DFT results

Task: estimate the DFT (PBEsol) result for V4ZnAlC2 (space group No. 187).
Answer: ρ(300 K) 40 μΩ·cm

Task: estimate the DFT (PBEsol) result for LaPtZnAl2 (space group No. 107).
Answer: ρ(300 K) 23 μΩ·cm

Task: estimate the DFT (PBEsol) result for TiTa3V2N6 (space group No. 155) (same cell size and shape as TiTa3Nb2N6).
Answer: ρ(300 K) 49 μΩ·cm

Q: What does DFT (r2SCAN) give for BaRh2As (space group No. 166)?
A: The ρ(300 K) is 38 μΩ·cm.

Task: estimate the DFT (PBEsol) result for MoNiAl2 (space group No. 225) (under biaxial strain of +2% in the (001) plane).
Answer: ρ(300 K) 51 μΩ·cm

Q: What does DFT (PBEsol) give for Sc2SbTe (space group No. 187) (same cell size and shape as Sc2SbSe)?
A: The ρ(300 K) is 19 μΩ·cm.

Q: What does DFT (PBEsol) give for RuRhAl2 (space group No. 225)?
A: The ρ(300 K) is 3 μΩ·cm.

Task: estimate the DFT (PBEsol) result for Hf3TiN4 (space group P4/mmm).
Answer: ρ(300 K) 19 μΩ·cm